Calculated properties

[r2SCAN] BaCdPF (space group P4/nmm, no. 129): density = 5.53 g cm⁻³, energy above the convex hull of competing phases = -8 meV per atom, atomisation energy per atom = 3.89 eV/atom
[r2SCAN] LiPtZn3 (space group Cmcm, no. 63): net magnetization = 0.00 μB/atom
[r2SCAN] Cu2InGaTe4 (space group I-4, no. 82): density = 5.92 g cm⁻³, energy above the convex hull of competing phases = 4 meV per atom, atomisation energy per atom = 3.11 eV/atom
[G0W0 from HSE06 with spin-orbit coupling] rock-salt PbTe (space group Fm-3m): signed inversion gap at the G0W0 level (negative when bands are inverted) = 0.36 eV, energy margin of the class assignment at the G0W0 level = 0.36 eV